Ge$_2$Si (I$\bar{4}$m2, #119) / HSE06 / calculated smallest direct gap: 1.061 eV